Calculations on MoWO4 (P4/mmm) with optB88-vdW (remark: doubtful: the cell and its end members may not have kept one structure) yield a formation energy referenced to the Fm-3m phases of MoO2 and WO2 of 41.20 meV per atom.